Pb₂As₃O₆Br in P2₁/m was studied in r2SCAN (remark: without LO-TO splitting), where its highest-frequency Γ mode without LO–TO splitting equals 782 cm^-1.
Within r2SCAN+U, Cu₂InCrO₄ in P-3m1 (remark: without LO-TO splitting) is found to have a highest-frequency Γ mode without LO–TO splitting of 733 cm^-1.
Within r2SCAN, MoP2 in Cmc21 (remark: without LO-TO splitting) is found to have a highest-frequency Γ mode without LO–TO splitting of 536 cm^-1.
LaGaOS₂ in Pca2₁ was studied in r2SCAN (remark: without LO-TO splitting), where its highest-frequency Γ mode without LO–TO splitting equals 513 cm^-1.